With DFT-r2SCAN, we obtain for a dilute S solute in Nb2B3 (space group Cmcm) a dissolution energy of sulfur of 2.64 eV, a dissolution energy of sulfur at saturation of 3.99 eV and a V(cell with one S solute) − V(pristine cell) of 1.6 Å3.